Computed values

(0001) surface of β-Si3N4 covered with NH2 (6.0 nm⁻²) and NH (6.0 nm⁻²), reaction N-GaMe2* + N2H4 → N-GaMe(NHNH2)* + CH4 (co-reactant's ligand exchange; following N-H* + GaMe3 → N-GaMe2* + CH4; the grafted Ga is bonded to one N and one NH2 of the surface), 1.50 nm² cell | r2SCAN+rVV10 | zero-point correction to the activation barrier (from the adsorbed state): -0.15 eV | zero-point correction to the transition-state energy (relative to the separated reactants): -0.12 eV | zero-point correction to the adsorption energy before reaction: 0.02 eV | zero-point correction to the reaction energy (from the separated reactants to the separated products): -0.04 eV
germanium (100) surface in the 2×1 reconstruction with one hydrogen atom at each end of every dimer, etch step (*Ge)2(*GeH)Ge(NH2) + HF(g) → (*Ge)2GeF(NH2) + *GeH2 (HF breaking the Ge-Ge dimer bond), 1.28 nm² cell | r2SCAN+rVV10 | zero-point correction to the activation barrier (from the adsorbed state): -0.08 eV | zero-point correction to the transition-state energy (relative to the separated reactants): 0.01 eV | zero-point correction to the adsorption energy before reaction: 0.09 eV | zero-point correction to the reaction energy (from the separated reactants to the product): 0.01 eV
amorphous SiO2 with 4.1 OH/nm², reaction O-H* + O-VO(OiPr)2* → (O)2VO(OiPr)* + iPrOH (later ligand exchange; following O-H* + VO(OiPr)3 → O-VO(OiPr)2* + iPrOH; the grafted V is bonded to one O of the surface), 1.45 nm² cell | r2SCAN+rVV10 (remark: one patch of a glass that a learned potential made) | zero-point correction to the activation barrier: -0.15 eV | zero-point correction to the reaction energy (to the separated products): 0.00 eV